Computed values

| Compound | Space group | Case | Method | Result |
|---|---|---|---|---|
| monoclinic Mn1 Rh2 Se4 | C2/m, No. 12 | in the CoRh₂Se₄ lattice | PBEsol | magnetic moment per atom 0.36 μB per atom |
| orthorhombic Ag1 H1 S1 | Pmc2₁, No. 26 | - | TASK | calculated minimum vertical band gap 2.476 eV |